DFT results

| crystal | symmetry | case | theory | remark | result |
|---|---|---|---|---|---|
| β-silicon nitride | P6₃/m, No. 176 | Hg substituting for Si (Hg_Si), overall spin moment 1 μB when the defect charge is -1, 0 μB when it is -2 | r2SCAN | this method missed its lab check | E(1-/2-) - E_VBM 1.14 eV; E_CBM - E(1-/2-) 3.85 eV |
| AlAs₄In₃ | P-43m, No. 215 | Ge substituting for As (Ge_As), alloy with an ordered atomic arrangement | DD-RSH-CAM | not converged with the cell's size; spin-orbit coupling matters here, and is left out; this method missed its lab check | E(0/1-) - E_VBM 0.20 eV; E_CBM - E(0/1-) 0.95 eV |
| cubic aluminium phosphide | - | S substituting for P (S_P) | r2SCAN with HSE06 band edges + a hydrogenic model with r2SCAN's band mass | this method missed its lab check | E(1+/0) - E_VBM 2.23 eV; E_CBM - E(1+/0) 0.05 eV |
| single Fe atom adsorbed on suspended single-layer black phosphorus | - | - | r2SCAN+rVV10 | the same atoms are lower as another defect; such values missed their lab check | E(1+/0) - E_VBM 0.08 eV; E_CBM - E(1+/0) 0.95 eV; absolute (+1/0) transition level (vacuum level = 0) -5.11 eV |
| Al₇N₈Sc | Cm, No. 8 | Re substituting for Sc (Re_Sc), alloy with an ordered atomic arrangement | DD-RSH-CAM | spin-orbit coupling matters here, and is left out; less sure for a partly filled d or f shell; the carriers may be the host's own; a charge may not be stable | E(4+/3+) - E_VBM 0.74 eV; E_CBM - E(4+/3+) 5.27 eV |
| InGaZnO₄ (IGZO) | P2/m, No. 10 | Cr substituting for Ga (Cr_Ga), cation-ordered cell, M = 2 μB at charge +1, M = 3 μB at charge 0 | HSE06 | - | E(1+/0) - E_VBM 2.00 eV; E_CBM - E(1+/0) 1.02 eV |
| HfZrO₄ (HZO) | Cmmm, No. 65 | Sc substituting for Hf (Sc_Hf) | HSE06 | less sure for a partly filled d or f shell; a lower state may be missing; the host's gap may be too narrow; not checked against measurements | E(1+/1-) - E_VBM 0.47 eV; E_CBM - E(1+/1-) 4.84 eV |
| monoclinic HfO2 | P21/c | C on O's site, on the O site with 3 Hf neighbours at a mean 2.08 Å, net spin 1 μB at charge +5 and 0 μB at charge +4 | HSE06 | it has rearranged away from the named sites; one charge is never the lowest (negative U) | E(5+/4+) - E_VBM 1.38 eV; E_CBM - E(5+/4+) 4.34 eV |
| t-zirconium oxide | - | Re substituting for Zr (Re_Zr) | r2SCAN with HSE06 band edges | spin-orbit coupling matters here, and is left out; less sure for a partly filled d or f shell; the host's gap may be too narrow | E(3+/2+) - E_VBM 2.19 eV; E_CBM - E(3+/2+) 3.52 eV; E(2+/1+) - E_VBM 2.60 eV; E_CBM - E(2+/1+) 3.10 eV; E(1+/0) - E_VBM 3.89 eV; E_CBM - E(1+/0) 1.82 eV |
| α-quartz silicon dioxide | P3₂21, No. 154 | Bi substituting for Si (Bi_Si), most stable geometry for each charge state | DD-r2SCAN | not checked against measurements | E(1+/0) - E_VBM 3.82 eV; pressure derivative of the (+1/0) level position above the valence-band maximum 101 meV/GPa; pressure coefficient of the (+1/0) transition level relative to the conduction band, as depth below the CBM 28 meV/GPa |
| an adatom of Ag on free-standing monolayer h-BN | - | - | dielectric-dependent range-separated hybrid r2SCAN | the electrons may not be bound; such values missed their lab check | E(0/1-) - E_VBM 6.11 eV; absolute (0/-1) transition level (vacuum level = 0) -1.74 eV |
| hexagonal lanthanum(III) oxide | - | Ru interstitial (Ruᵢ) | HSE06 | a lower state may be missing; less sure for a partly filled d or f shell; r2SCAN misplaces the host's 4f levels; the host's gap may be too narrow; this method missed its lab check | E(1+/0) - E_VBM 3.83 eV; E_CBM - E(1+/0) 1.45 eV |